Computed values

When CaCdOS [Pmm2] is calculated with GGA-PBEsol (remark: doubtful: the cell and its end members may not have kept one structure), the energy of mixing ΔE_mix (reference states: Ca2OS and Cd2OS, both in space group Pmmn) is -16.23 meV/atom.